First-principles data

r2SCAN meta-GGA run on Cu5AuZn6 (Cmmm) finished: mean Bader basin volume (Cu) = 12.7 Å³, mean Bader basin volume (Au) = 19.6 Å³, mean Bader basin volume (Zn) = 12.2 Å³